First-principles data

With LDA on r²SCAN+rVV10 geometries, we obtain for an unsupported 8-cation-layer (101) slab cleaved from ferroelectric o-ZrO₂ (Pca21) (c as the polar axis, biaxial strain of +1.5%, OH⁻/H⁺ adsorbed on the positive/negative polar surfaces, 1 each per 38 Å²) (remark: not checked against measurements; sensitive to the arrangement of H) a vacuum level at the polarization's positive face minus that at its negative face of 1.24 eV.

Calculations on an unsupported 10-cation-layer (011) slab cleaved from ferroelectric o-HfO₂ (Pca21) (polar along c, both faces bare) with r²SCAN+rVV10 (remark: not checked against measurements; it may have no barrier to the lower form; only metastable) yield a vacuum level at the polarization's positive face minus that at its negative face of -2.92 eV.

Calculations on an unsupported 8-cation-layer (101) slab cleaved from ferroelectric o-Hf₀.₅Zr₀.₅O₂ (Pca21) (polar c axis, layer-by-layer Hf/Zr ordering, coverage of 1 H₂O on each face with 1 H⁺ relocated from the positive to the negative face, both per 37 Å²) with HSE06 on r²SCAN+rVV10 geometries (remark: not checked against measurements; sensitive to the arrangement of H) yield a vacuum level at the polarization's positive face minus that at its negative face of -0.26 eV and a change in ionisation energy from the bare film (from the bulk band edge, mean of both faces) of -0.23 eV.